DFT results

Calculations on CaGa2O4 (Pna21) with r2SCANh (remark: without LO-TO splitting) yield a highest phonon wavenumber at q = 0 (without LO–TO splitting) of 779 cm⁻¹.